Crystal; System; Functional; Remark; Isotropic HFCC of ²⁹Si [MHz]; Anisotropic part b of the silicon-29 hyperfine interaction (where A∥ = a + 2b) [MHz]
diamond cubic Si; In substitutional, charge 0, spin 1/2, about Cs symmetry, nucleus: Si with 4 Si at 2.34 to 2.36 Å, 6.16 Å from the atom with the most spin; PBEsol on HSE06 geometries; "the cell is far too small for this state; the isotropic part lacks core polarization"; -1.81; -2.32